First-principles data

Formula  Symmetry  System  Functional  Remark  Result
aqueous conversion of [Fe(C6H4N3)(H2O)5]⁺ (octahedral, quintet, ligand bound by 1 ring N) to [Fe(C6H5N3)(OH)(H2O)4]⁺ (octahedral, quintet, ligand bound by 1 ring N, protonated at ring N)  -  balanced by liquid water; ligand, in any protonation state: benzotriazole  LC-ωPBE-D3(BJ)/SMD//B3LYP-D4 with no outer waters  not checked against measurements  standard ΔG at 25 °C 14.2 kJ/mol
aqueous ligand exchange [Ru(H₂O)₆]³⁺ + C₄H₄O₅²⁻ → [Ru(C₄H₄O₅)(H₂O)₄]⁺ + 2 H₂O  -  ligand, in any protonation state: L-malate  ωB97M-V/SMD//B3LYP-D4 with 12 explicit outer waters  this method missed its lab check; the method's mean absolute error on like measurements is 1.8 log units  log10 K_assoc at T = 25 °C 11.2; standard Gibbs free energy change for the reaction at 25 °C -63.9 kJ/mol
Cu(111) (clean surface)  -  inhibitor layer of hexanethiol (bound by HexSH → C6H13S* + ½ H2), grafting density 0.7 molecules/nm², 1.48 nm² simulation cell  r2SCAN+rVV10  -  θ_vdW 0.29; maximum gap diameter, d_max 8.1 Å; ⟨z_top⟩ of the adsorbed molecules relative to the surface 4.4 Å
amorphous In-Ga-Zn oxide (In:Ga:Zn = 5:1:6)  -  Ga atom (bonded to 4 O at 1.81 to 1.87 Å), defect-free, quenched sample 1  LAK on r2SCAN geometries  such values missed their lab check; a learned potential made the glass; the sign means little, as η is near 1  C_Q(⁷¹Ga) -12.4 MHz
the reaction CCHCHCHO* → CCHCHCO* + H* on Ru(10-11)  -  -  harmonic transition-state theory on RPBE//rev-vdW-DF2  -  log10 kf(200 °C) in s⁻¹ 10.2; log10 kf(300 °C) in s⁻¹ 10.7; log10 kf(400 °C) in s⁻¹ 11.1; log10 of the backward rate constant in site⁻¹ s⁻¹ at 300 °C and unit coverages 6.6
amorphous HfO₂ surface bearing 6.7 OH groups per nm²  -  reaction O-H* + MoO2Cl2 → O-MoO2Cl* + HCl at a full inhibitor layer of (dimethylamino)trimethylsilane (bound by SiMe3(NMe2) + H* → SiC3H9* + C2H7N; 2.5 per nm²), slab cell with a surface area of 1.19 nm²  rev-vdW-DF2//r2SCAN+rVV10  not checked against measurements; an unconfirmed saddle; one patch of a glass that a learned potential made  transition-state energy relative to the separated reactants -0.01 eV; activation barrier from the adsorbed state 0.82 eV; change in transition-state energy on inhibition, inhibited minus uninhibited, most favourable site on each surface 0.79 eV
the gas-phase dissociation BMe(OH) → B(OH) + CH3  -  -  B2GP-PLYP-D3(BJ)//ωB97X-D3(BJ)  not checked against measurements  bond dissociation energy at 0 K 2.40 eV
interstitial B inside the layer in free-standing monolayer 2H-MoTe2  -  -  r2SCAN+rVV10  not checked against measurements  ΔHf for q = 0 with α-B as the reservoir 1.43 eV
TiCl₄ + Al(CH₃)₃ → Ti(CH₃)Cl₃ + Al(CH₃)₂Cl (gas-phase ligand exchange)  -  -  CCSD(T)//ωB97X-D3(BJ)  not checked against measurements  ΔrH(298 K) -18.0 kJ/mol
the gas-phase dissociative ionization e⁻ + GeH2Cl2 → GeH2Cl⁺ + Cl + 2 e⁻  -  -  B2GP-PLYP-D3(BJ)//ωB97X-D3(BJ)  not checked against measurements  thermodynamic threshold (T = 0 K) 11.99 eV
amorphous InGaZnO₄ bearing 6.9 OH groups per square nanometer  -  C atom (in a molecule with no bond to the surface; bonded to 3 H and Si; one of 3 alike) of intact adsorbed SiMe3(NMe2), surface coverage 0.86 nm⁻²  r2SCAN ΔSCF on r2SCAN+rVV10 geometries  not checked against measurements; one small patch, and a learned potential made the glass; the surface is metastable, as it has a lower form  C 1s core-level shift relative to C bonded to 3 H and one Si in gas-phase SiMe3(NMe2) -1.11 eV; initial-state C 1s CLS (ref.: C bonded to 3 H and Si in gas-phase DMATMS) 0.21 eV; screening part of the carbon 1s core-level shift measured from C with 3 H and one Si as bonded neighbours in SiMe3(NMe2) vapour -1.32 eV
PtHg  P4/mmm, no. 123  r2SCAN lattice parameters and atomic positions  PBEsol + Boltzmann transport with a constant relaxation time  the same calculation in r2SCAN missed its lab check on Hall coefficients for a constant mean free path; the mean Hall coefficient's sign depends on the scattering that is assumed  weak-field ordinary Hall coefficient at 295 K with the magnetic field along the a axis -0.321 ×10⁻¹⁰ m³/C; ordinary weak-field Hall coefficient at 295 K with the field along the c axis (negative for electron-like carriers) 1.24 ×10⁻¹⁰ m³/C; directionally averaged low-field Hall coefficient R0 at T = 295 K 0.199 ×10⁻¹⁰ m³/C
gas-phase reaction CH3N(CH3)CH2CH2NCH2 → HN(CH3)2 + CH2CHNCH2  -  -  rev-vdW-DF2//PBE0-D3(BJ)  the same calculation in ωB97M-V missed its lab check on main-group barriers  enthalpy of activation at 298 K for a single step 191.2 kJ/mol
Y-doped polar orthorhombic ZrO₂ (Pca2₁) with Y on 6.25% of cation sites and charge-compensating vacancies on 1.56% of O sites  -  (001) film, -2% biaxial strain, Zr₃₀Y₂O₆₃ SQS cell, homogeneous polarization switching via Pbcm with O crossing the cation planes  r²SCAN  not checked against measurements  transition-state energy for polarization switching, relative to the initial polar state 130.8 meV per formula unit; E_reversed − E_initial (dopants fixed in place) 2.2 meV per formula unit; half the switched polarization along c 66.4 μC/cm²
thermal ALD of rhodium films on the (111) surface of rhodium from successive pulses of [Rh(η5-C5H4Et)(CO)2], NH₃ and H₂  -  doses: 10 Pa for 2 s then 100 Pa for 10 s then 100 Pa for 10 s, with 5 s purges  a mean-field microkinetic model on r2SCAN+rVV10//rev-vdW-DF2 (worse than guessing on published processes)  this model missed its lab check; the model has no sink for the precursor's carbon, so any that stays limits growth; the slab's lower magnetic state isn't used; no growth of Rh; that may be false, as this functional puts deposition too far uphill; not yet steady  net Rh growth per cycle at 100 °C 0.036 atoms/nm²
adsorbate-free Ag(111) surface  -  ordered monolayer of the thiol C6H5F9S (R-SH → RS* + ½ H2, R = 1H,1H,2H,2H-perfluorohexyl), surface density 2.78 molecules per nm², 1 in each cell  rev-vdW-DF2  this kind of calculation missed its lab check; without the metal adatoms that real thiolates bind; such tilts were far too large  cant angle of the chains from the surface normal 54 degrees
bare TiN(100) surface  -  reaction [C5H7O2]* + Mo(NMe2)4 → NMe2* + [C5H7O2]Mo(NMe2)3* (Mo(NMe2)4 = tetrakis(dimethylamido)molybdenum) at a full inhibitor layer of acetylacetone (enol) (bound by Hacac → C5H7O2* + ½ H2; 3.4 per nm²), slab cell with a surface area of 1.78 nm²  rev-vdW-DF2//r2SCAN+rVV10  not checked against measurements; a structure isn't fully relaxed; from a constrained structure, not a true saddle; its electronic state is in doubt  transition-state energy relative to the separated reactants 3.99 eV; activation barrier from the adsorbed state 4.48 eV
Mo(C₆H₆)₂* → Mo(C₆H₆)* + C₆H₆* on Mo(110) precovered with 11.4 H atoms/nm²  -  lateral cell area: 1.75 nm²  rev-vdW-DF2  this method missed its lab check on clean surfaces' barriers; any barrier to entering the layer is left out; DFT didn't follow the whole path  transition-state energy relative to the gas-phase reactant -0.55 eV
wurtzite GaN  P6₃mc, no. 186  niobium at the gallium position, N↑ − N↓ equivalent to 1 μB at q = +1 and 2 μB at q = 0  HSE  such values missed their lab check  free-to-bound emission linewidth at 0 K (hole capture in charge state 0) 0.45 eV
HCN(ads) on CoAl(110) with Al/Co termination  -  -  RPBE//rev-vdW-DF2  the same calculation in rev-vdW-DF2 missed its lab check  E_ads (negative if bound) -1.47 eV; E_f [CH₄(g)/NH₃(g)/H₂(g) reference] 1.73 eV
CH₃N(ads) → CH₂N(ads) + H(ads) on CoSi(100) with mixed Co/Si termination  -  -  optB88-vdW//rev-vdW-DF2  not checked against measurements  reaction energy at infinite separation of the adsorbed species 0.44 eV
initially bare bixbyite In2O3(111), after replacing 1.7 O per nm² by S  -  reaction O(surface) + H2S(g) → S(surface) + H2O(g), 1.78 nm² cell  RPBE//r2SCAN+rVV10  not checked against measurements  average reaction energy from zero to this coverage -1.11 eV; mean ΔE_rxn from 0.6 nm⁻² up to this coverage -1.11 eV
the gas-phase dissociative ionization e⁻ + MoMeCl4 → MoCl4 + CH3⁺ + 2 e⁻  -  -  B2GP-PLYP-D3(BJ)//ωB97X-D3(BJ)  not checked against measurements  thermodynamic threshold (T = 0 K) 10.85 eV
amorphous In-Ga-Zn oxide (In:Ga:Zn = 4:1:1)  -  O atom (bonded to 2 In and 1 Ga; to 2 In and 2 Ga without the defect; 2.37 Å from the defect) at interstitial H (charge +1; as a hydroxyl; nearest metals Ga at 2.4 Å, In at 2.7 Å, In at 2.7 Å, Ga at 2.9 Å and Ga at 3.1 Å)  r²SCAN  not checked against measurements; a learned potential made the glass; without the cell's charged background, about 0.2 eV higher per unit of positive charge; with the core hole its sign may differ  O 1s binding energy shift without final-state effects, relative to the O average in the defect-free film 0.00 eV; O 1s binding energy shift in the initial-state approximation, relative to the same atom without the defect 0.07 eV